Calculations on Y2Ge3 (Immm, #71) with r2SCAN meta-GGA yield an average volume per atom of 21.8 Å³ per atom.
With r2SCAN+U, we obtain for Li6CoBr8 (Fm-3m, #225) an average volume per atom of 21.8 Å³ per atom.
Calculations on Cu6AuGe (P-6m2) with r2SCAN meta-GGA yield an average volume per atom of 12.7 Å³ per atom.
With r2SCAN+rVV10, we obtain for Ac2NBr3 (Ibam) an average volume per atom of 29.6 Å³ per atom.